Calculated properties

Ba3MgZn2 (P4/mmm) by r²SCAN → colour CIELAB (L*) 81, colour CIELAB (a*) -5, colour CIELAB (b*) 0.00, colour CIELAB (C*) 5
YPd14In (P4/mmm) by r²SCAN → colour CIELAB (L*) 82, colour CIELAB (a*) 2, colour CIELAB (b*) 4, colour CIELAB (C*) 4
MoCrNi2 (I4/mmm) by r²SCAN → colour CIELAB (L*) 84, colour CIELAB (a*) 0.00, colour CIELAB (b*) 3, colour CIELAB (C*) 3
MnNi4Au (F-43m) by r²SCAN → colour CIELAB (L*) 81, colour CIELAB (a*) 2, colour CIELAB (b*) 4, colour CIELAB (C*) 5
Ca3Pd8Zn (R3m) by r²SCAN → colour CIELAB (L*) 80, colour CIELAB (a*) 2, colour CIELAB (b*) 3, colour CIELAB (C*) 3
Mg6In2Sn (P4_2/mnm) by r²SCAN → colour CIELAB (L*) 94, colour CIELAB (a*) 0.00, colour CIELAB (b*) -1, colour CIELAB (C*) 1
BaCaCu2P2 (P-3m1) by r²SCAN → colour CIELAB (L*) 69, colour CIELAB (a*) -3, colour CIELAB (b*) -3, colour CIELAB (C*) 4
ZrNbZn4 (F-43m) by r²SCAN → colour CIELAB (L*) 77, colour CIELAB (a*) -1, colour CIELAB (b*) 5, colour CIELAB (C*) 5
Pd5Cd (Cmmm) by r²SCAN → colour CIELAB (L*) 85, colour CIELAB (a*) 0.00, colour CIELAB (b*) 5, colour CIELAB (C*) 5
Sc5TiIr6 (Immm) by r²SCAN → colour CIELAB (L*) 74, colour CIELAB (a*) 6, colour CIELAB (b*) 10, colour CIELAB (C*) 12
Sr2Au7Zn (P-4m2) by r²SCAN → colour CIELAB (L*) 79, colour CIELAB (a*) 6, colour CIELAB (b*) 12, colour CIELAB (C*) 14
La2GaBi (Cmcm) by r2SCAN+rVV10 → colour CIELAB (L*) 71, colour CIELAB (a*) 1, colour CIELAB (b*) -1, colour CIELAB (C*) 1
HfNi5Si (P4/mmm) by r²SCAN → colour CIELAB (L*) 83, colour CIELAB (a*) -2, colour CIELAB (b*) 6, colour CIELAB (C*) 6
Sc3Ir7B2 (Cmmm) by r²SCAN → colour CIELAB (L*) 77, colour CIELAB (a*) -1, colour CIELAB (b*) -2, colour CIELAB (C*) 2
YAuZn2Al (Imm2) by r²SCAN → colour CIELAB (L*) 77, colour CIELAB (a*) 3, colour CIELAB (b*) 4, colour CIELAB (C*) 5
Sr2Pt4As2P (I-4m2) by r²SCAN → colour CIELAB (L*) 71, colour CIELAB (a*) 7, colour CIELAB (b*) 2, colour CIELAB (C*) 8